First-principles data

r²SCAN run on amorphous-phase InGaZnO4, In atom (bonded to 6 O; 2.78 Å from the defect) at interstitial H (charge -1; as a hydroxyl; nearest metals Ga at 2.7 Å, In at 2.8 Å, In at 2.8 Å, Zn at 2.9 Å and In at 2.9 Å) (remark: such values missed their lab check, which had only other elements; a learned potential made the glass; it may ionize in a larger cell; metals trap two of the electrons, and in HSE06 such forms are almost never as stable as charge +1) finished: quadrupole coupling C_Q of ¹¹⁵In = 138 MHz, field-gradient asymmetry η = 0.61